DFT results

With r2SCAN meta-GGA, we obtain for the Li_Zn defect (site 5 of 8) in ordered ZnSe0.125Te0.875 (space group P3m1, no. 156) (sublattice concentration 1/24) a lattice constant a of 4.266 Å, a length of lattice vector c of 28.27 Å, an average distance from the dopant site to its 4 nearest neighbors of 2.672 Å and a change in cell volume per atom of 0.008 %.
Calculations on CrTi2MoN4(11-20) (space group P3m1, no. 156) (thickness t = 7.0 Å) with DFT-LDA (remark: doubtful: the average over energy may be far from the value at the Fermi level itself, and can even change the other way) yield a near-Fermi-level density of states (DOS, window half-width ≈ 0.2 eV) of 0.617 states/eV per atom.
With r2SCAN meta-GGA, we obtain for Sr2AlPbBi4 (space group Pmma, no. 51) a near-Fermi-level density of states (DOS, window half-width ≈ 0.4 eV) of 0.456 states/eV per atom.
Calculations on Ni2AgSn4(0001) (space group R-3m, no. 166) (thickness t = 8.8 Å) with HSE06 hybrid DFT yield a computed electronic band gap of 0.0 eV.